DFT results

Within DFT-r2SCAN, SrAu5Sn2 (Immm) is found to have an interband part of Im ε(ω) at a photon energy of 0.5 eV of 68, an interband part of Im ε(ω) at a photon energy of 0.75 eV of 51, an interband part of Im ε(ω) at a photon energy of 1 eV of 29, an interband part of Im ε(ω) at a photon energy of 1.25 eV of 23, an interband part of Im ε(ω) at a photon energy of 1.5 eV of 21 and an interband part of Im ε(ω) at a photon energy of 2 eV of 20.
Within r2SCAN+rVV10, La3ZnO (Imma) is found to have a first-neighbor distance r(La–O) of 2.52 Å and a first-neighbor distance r(La–Zn) of 3.06 Å.
YSc2PtAu2In3 (Amm2) was studied in DFT-r2SCAN, where its Y 4d partial density of states at the Fermi level per eV per Y atom equals 0.57, its Sc 3d partial density of states at the Fermi level per eV per Sc atom equals 0.72, its Pt 5d partial density of states at the Fermi level per eV per Pt atom equals 0.13, its Au 5d partial density of states at the Fermi level per eV per Au atom equals 0.057, its In 5s partial density of states at the Fermi level per eV per In atom equals 0.021 and its In 5p partial density of states at the Fermi level per eV per In atom equals 0.34.
CdSnSbAs (R3m) was studied in r2SCAN+rVV10, where its solar absorptance αs (opaque) equals 60 %, its luminous transmittance T_lum for a 10 nm thin film equals 40 %, its spectral extent of optical hyperbolicity equals 0.00 eV and its avg. Im ε_inter for λ from 800 to 2500 nm equals 5.8.